DFT results

r2SCAN on r2SCAN+rVV10 geometries run on hydroxylated monoclinic ZrO2(-111), with 4.5 bridging OH per nm², surface Zr atom (bonded to 6 O; 1.4 Å below the adsorbate-free surface's top heavy atom) beside intact adsorbed SiMe3(NMe2), coverage 0.75 per nm² (remark: a bond of the surface opens) finished: ground-state QTAIM charge of Zr = 2.64 e, net Bader charge of the core-ionized zirconium atom, core-hole charge included = 2.68 e
RPBE on r2SCAN+rVV10 geometries run on orthorhombic (Pca2_1) ZrO2(111) ferroelectric capacitor with W-terminated WN(0001) electrodes at zero bias, sharp-interface monodomain model, 6 cation planes, WN (NiAs prototype) strained to the film's in-plane cell, cubic fluorite reference for P (remark: not checked against measurements) finished: electric field in the film perpendicular to the interfaces (positive in the polarisation direction) = 3.7 MV/cm
HSE06 on r2SCAN geometries run on amorphous In-Ga-Zn oxide (In:Ga:Zn = 1:4:1), Ga atom (bonded to 5 O; 2.42 Å from the defect) at interstitial H (charge +1; as a hydroxyl; nearest metals Ga at 2.4 Å, Ga at 2.6 Å, In at 2.6 Å, Ga at 2.8 Å and Ga at 2.9 Å) (remark: such values missed their lab check; a learned potential made the glass; includes a lasting rearrangement of the glass) finished: ⁷¹Ga quadrupolar coupling constant C_Q = 16.6 MHz
transition-state theory on HSE06-D3(BJ)//r2SCAN+rVV10 run on Si(100)-(2×1):H with one H on each dimer atom, etch step (*Si)2(*SiH)SiH + HBr(g) → (*Si)2SiHBr + *SiH2 (HBr breaking the Si-Si dimer bond), 1.18 nm² supercell (remark: r2SCAN+rVV10 missed its lab check on barriers) finished: log10(rate/s⁻¹) per free site, from the gas at 1 Torr and 25 °C = -14.3, log10(rate/s⁻¹) per free site, from the gas at 1 Torr and 250 °C = -6.9, log10(rate/s⁻¹) per free site, from the gas at 1 Torr and 600 °C = -2.8, log10 k (k in s⁻¹) at 25 °C, starting from the adsorbed state = -8.6, log10 k (k in s⁻¹) at 250 °C, starting from the adsorbed state = -0.1
hybrid DFT (HSE06) run on interstitial H in amorphous In-Ga-Zn oxide (In:Ga:Zn = 3:1:1), 168-atom sample no. 4, Fermi level at the conduction band minimum, against ½H2 (remark: a learned potential made the glass; the activation energy is too high, to judge by measurements) finished: ΔEf(min) + ΔEm(long-range) for charge state +1 = -0.10 eV
HSE06 on r2SCAN+rVV10 geometries run on antipolar orthorhombic (Pbca) Hf0.5Zr0.5O2 with Be on 6.25% of the cation sites and compensating vacancies on 3.12% of the O sites, stress-free, one quasi-random Hf15Zr15Be2O62 cell (remark: not checked against measurements) finished: ΔE_HOMO relative to the polar Pca2_1 phase, aligned at the anions = -0.03 eV, CBM position referenced to the CBM of the polar Pca21 phase, using anion alignment = -0.20 eV
LAK on r2SCAN geometries run on InGaZnO4 in a low-density amorphous state at 5.53 g/cm³, O atom (bonded to 2 Ga and 1 Zn at 1.84 to 1.93 Å), quenched structure 3, no defects (remark: such values missed their lab check; a learned potential made the glass) finished: oxygen-17 quadrupolar coupling C_Q = 5.65 MHz
ωB97M-V//ωB97X-D3(BJ) run on gas-phase dissociative ionization e⁻ + i-C3F7OCH3 → i-C3F7⁺ + OCH3 + 2 e⁻, parent molecule: heptafluoroisopropyl methyl ether finished: Eth (thermochemical, 0 K) = 13.82 eV
transition-state theory on optB88-vdW//r2SCAN+rVV10 run on a-Al2O3 (7.2 OH/nm²), reaction O-H* + AlMe3 → O-AlMe2* + CH4 (AlMe3 = trimethylaluminium), 1.11 nm² supercell, gas pressure 10 Pa (remark: r2SCAN+rVV10 missed its lab check on sticking probabilities; a lower path may exist; one patch of a glass that a learned potential made; the slab has a lower form) finished: log10 kr (reverse reaction, kr in s⁻¹) at 250 °C = -7.7, log10 γ (γ = reaction probability per collision) at 250 °C = 0.0
r2SCAN+rVV10 run on initially bare anatase TiO2(101), after replacing 2.6 O per nm² by S, 1.16 nm² supercell (remark: from a provisional projection) finished: mean S-Ti ICOHP for added S bonded to 2 Ti = -4.29 eV, average covalent bond order ICOBI between S and Ti for newly added S bonded to 2 Ti = 1.03
rev-vdW-DF2 on r2SCAN+rVV10 geometries run on Cu adatom on monolayer 1H-MoS2 (free-standing, one S vacancy in the upper face) under 2% biaxial tension (remark: the same calculation in r2SCAN+rVV10 missed its lab check) finished: −ΔE_ads at the most stable site, relative to the free atom = 3.05 eV, transition-state energy relative to the isolated atom, for passage through the sheet = 0.91 eV, energy at the global minimum site vs. adatom on the pristine sheet = -1.62 eV, transition-state energy for passing through the sheet, relative to an adatom on the pristine sheet = 2.33 eV
ωB97M-V//r2SCAN+rVV10 run on amorphous SiO2 with 4.1 OH per nm², reaction OH* + MeSO3H → O3SMe* + H2O (MeSO3H = methanesulfonic acid), 1.45 nm² cell (remark: r2SCAN+rVV10 missed its lab check on barriers; one patch of a glass that a learned potential made; the slab has a lower form) finished: ETS − EIS, with the adsorbed state as initial state (IS) = 0.72 eV, saddle-point energy relative to the isolated reactants = -0.53 eV